DFT results

hybrid DFT (HSE06) predicts that substitutional Fe on the La site in hexagonal La2O3 (charge +3, spin 2, about C1 symmetry, nucleus: La with 7 O at 2.31 to 2.71 Å, 6.01 Å from the atom with the most spin) (remark: hardly checked against measurements for such a metal; this charge is never the stable one; a lower, rearranged state exists; the isotropic part lacks core polarization) has an isotropic ¹³⁹La hyperfine coupling a of 1.99 MHz and an axial ¹³⁹La hyperfine coupling b (A∥ = a + 2b) of 8.43 MHz.